Crystal; Symmetry; System; Method; E_vac − E_F [eV]
tetragonal SmCu2Sn2; P4/nmm, tetragonal; (100) slab, terminated by SmCu2Sn2 over SmCu2Sn2; r2SCAN; 4.2